First-principles data

## (NF3)2·HF (space group C2)
r²SCAN+rVV10 results
calculated Eg: 6.96 eV

## monoclinic YMg3Sb5Se6S6 (space group Cm, No. 8)
r²SCANh results
formation energy from the elements: -0.91 eV per atom

## tetragonal Sc4AlN4 (space group I4/mmm, No. 139), spin-orbit: if heavy
r2SCAN results
phonon-limited resistivity at 300 K along the most conductive direction (r2SCAN, with any spin-orbit correction): 32.17 μΩ cm
resistivity along the most resistive direction divided by that along the least resistive (r²SCAN, any spin-orbit correction included): 1.20
electron-phonon resistivity at 77 K in the Ziman approximation: 3.30 μΩ cm
phonon-limited TCR at 300 K (r2SCAN, including any SOC correction): 0.428 % per K
Drude relaxation time at 300 K (r2SCAN, with any spin-orbit correction): 10.8 fs
Drude plasma energy at the r2SCAN level, with any correction for the spin-orbit interaction: 3.64 eV

## orthorhombic CaPd3O6 (021) (space group Cmmm, No. 65)
r2SCAN results
ionisation energy: 5.47 eV